DFT results

1. GaN (gallium mononitride), Pb(Ga) defect, spin-1/2 defect with charge 0 in a roughly C_3v configuration: HSE06 net spin on all the Ga atoms 0.03 electrons, net spin on all the N atoms 0.79 electrons, net spin on all the Pb atoms 0.19 electrons
2. β-gallium sesquioxide [C2/m], Nb(Ga) defect, +1 charge state, spin-1/2, at the Ga site with 6 O neighbors at an average distance of 2.00 Å, near-Cs symmetry: PBEsol on HSE06 geometries net spin on all the Ga atoms 0.08 electrons, net spin on all the Nb atoms 0.70 electrons, net spin on all the O atoms 0.22 electrons
3. zinc-blende GaP [F-43m], Mg on Ga's site next to interstitial H, charge -1, spin 1/2, about Cs symmetry: r²SCAN on HSE06 geometries (remark: this charge is never the stable one) net spin on all the Ga atoms 0.36 electrons, net spin on all the H atoms 0.21 electrons, net spin on all the Mg atoms 0.03 electrons, net spin on all the P atoms 0.40 electrons
4. MgO (magnesium monoxide), nearest-neighbor V(Mg)–Ga(Mg) pair, Q = +1, S = 1, pseudo-C2v symmetry: DD-PBE0 on HSE06 geometries net spin on all the Ga atoms 0.00 electrons, net spin on all the Mg atoms -0.02 electrons, net spin on all the O atoms 2.02 electrons